Computed values

clean Mo(110) surface, reaction Ru(EtCp)2 → C14H17Ru* + H* (by C-H scission; Ru(EtCp)2 = bis(ethylcyclopentadienyl)ruthenium) at a full inhibitor layer of aniline (bound by aniline → C6H6N* + ½ H2; 2.6 per nm²), less one molecule per cell,, supercell area of 1.54 nm²
functional: r2SCAN+rVV10
Bader atomic charge of the Mo atom taking part in the reaction, at the transition state: 0.10 e
Bader atomic charge of the C atom taking part in the reaction, at the transition state: -0.38 e
Bader atomic charge of the H atom taking part in the reaction, at the transition state: -0.13 e